Computed values

HfMo2N3 [C2/m] was studied in PET-MAD-S 1.6 (machine-learned potential), where its lowest zone-center optical phonon frequency (negative if imaginary) equals 50.41 cm^-1.